Simulation summary

tetragonal Ca₄PtBiO [I4mm, tetragonal], N-for-O substitution (NO), 1 in 5; r2SCAN meta-GGA; electronic density of states near the Fermi level (within about 0.4 eV): 0.301 states/eV per atom
Ti6CuZn [P4/mmm], neutral Ti vacancy (next to 8 Ti and 4 Zn), 32-atom cell; r2SCAN meta-GGA; electronic density of states near the Fermi level (within about 0.4 eV): 1.322 states/eV per atom